Computed values

C26H16O2 (P21/c, No. 14) was studied in B1WC, where its calculated energy gap equals 2.68 eV.